Computed values

Compound, Symmetry, Method, Result
C8H16Cl2CuHg2N8, P-1, r2SCAN+rVV10, "electrons per atom (filled shells, N 2p) 3.8; band centre from the valence band top (filled shells, N 2p) -5.14 eV; electrons per atom (filled shells, H 1s) 0.6; band centre from the valence band top (filled shells, H 1s) -6.47 eV; electrons per atom (filled shells, Cl 3p) 5.7; band centre from the valence band top (filled shells, Cl 3p) -2.15 eV"
Hf2Ni2GaBi, "I-42d, #122", r2SCAN shifted to the HSE06 gap + SOC, theoretical onset above band gap 0.54 eV; onset of direct absorption at 10 per μm 1.32 eV; direct absorption at 589 nm 45 per μm; efficiency of an ideal solar cell 0.5 μm thick by direct absorption 6.5 %
Y3Pd2PtIn3, "P-62m, #189", r2SCAN, mean interband ε2 from 800 to 2500 nm 26
CsAgPaTe4, "P2_1/m, #11", r2SCAN+rVV10, theoretical band gap 0.00 eV